DFT-LDA gives SnGaInLa (Pmmm, No. 47) an E<sub>f</sub> of -0.57 eV atom⁻¹.
r²SCAN+D3(BJ) predicts that SnTiS<sub>2</sub>Se<sub>2</sub> (P-3m1, No. 164) has an E<sub>f</sub> of -0.94 eV atom⁻¹.
DFT-LDA gives Zn<sub>3</sub>SrS<sub>4</sub> (P4/mmm, No. 123) an E<sub>f</sub> of -0.89 eV atom⁻¹.
vdW-DF3-opt1 predicts that BiLaRb<sub>2</sub>Te<sub>2</sub>S<sub>2</sub> (P2/m, No. 10) has an E<sub>f</sub> of -1.25 eV atom⁻¹.
HSE06 hybrid DFT predicts that GaPt<sub>2</sub>Al<sub>4</sub>Si (P-6m2, No. 187) has an E<sub>f</sub> of -0.41 eV atom⁻¹.
MS-PBEl predicts that SnV<sub>2</sub> (I4/mmm, No. 139) has an E<sub>f</sub> of -0.14 eV atom⁻¹.
AM05 gives PbZr<sub>3</sub>O<sub>8</sub> (C222, No. 21) (remark: doubtful: it includes the strain energy of another functional's geometry) an E<sub>f</sub> of -2.72 eV atom⁻¹.
r2SCAN meta-GGA gives W<sub>2</sub>NbC<sub>2</sub> (R-3m, No. 166) an E<sub>f</sub> of -0.27 eV atom⁻¹.
r²SCAN+D3(BJ)-ATM predicts that TiZr<sub>2</sub>Te<sub>2</sub> (Cmcm, No. 63) has an E<sub>f</sub> of -0.75 eV atom⁻¹.
DFT (PBEsol) gives CrInO<sub>2</sub> (R-3m, No. 166) an E<sub>f</sub> of -1.54 eV atom⁻¹.
vdW-DF-cx predicts that ordered In<sub>0.625</sub>Al<sub>0.375</sub>P (Cm, No. 8) (remark: doubtful: it includes the strain energy of another functional's geometry) has an E<sub>f</sub> of -0.33 eV atom⁻¹.
DFT (PBEsol) gives Rb5ClI4 (Immm) an E<sub>f</sub> of -1.70 eV atom⁻¹.